Simulation summary

| Compound | Symmetry | System | Theory | Surface energy [J/m²] |
|---|---|---|---|---|
| ZnCoP2O7 | No. 14 | (010) slab, Zn termination above Co | r2SCAN+U | 0.98 |
| sillimanite (Al2SiO5) | No. 62 | (100) slab, 2 O termination above AlSi | DFT-r2SCAN | 0.77 |
| KNaThF6 (potassium sodium thorium fluoride) | No. 147 | (10-10) slab, F termination above half a plane of Na and F | DFT-r2SCAN | 0.51 |
| V4SiC2 | No. 63 | (100) slab, V4SiC2 termination above V4SiC2 | DFT-r2SCAN | 3.27 |
| MgGe2O5 | No. 2 | (100) slab, O termination above Mg | DFT-r2SCAN | 1.05 |
| MgCN2 | P63/mmc | (10-11) surface, ending in half a plane of Mg over N | DFT-r2SCAN | 0.95 |
| Ti2ZnB2 (titanium zinc boride) | No. 65 | (110) slab, half a plane of Zn termination above B | DFT-r2SCAN | 3.09 |
| NiSbF | No. 59 | (100) slab, half a plane of NiSbF termination above NiSbF | DFT-r2SCAN | 0.37 |